## hydroxylated β-Ga2O3(010) (5.8 terminal OH/nm², 5.8 bridging OH/nm²), Ga atom (in C2H6GaO3; bonded to O and C, and to 2 O of the surface) of the adsorbed product of the step O-GaMe2* + O3 → O-GaMe(OOOMe)* (earlier: GaMe3 binds at O-H and loses Me as CH4), adsorbed at a surface density of 0.73 × 10¹⁴ per cm²
HSE06 ΔSCF on r2SCAN+rVV10 geometries results
remark: not checked against measurements; the product may have lower forms
core-level Ga 2p3/2 binding-energy shift (relative to Ga bonded to 3 C in gaseous GaMe3): -0.06 eV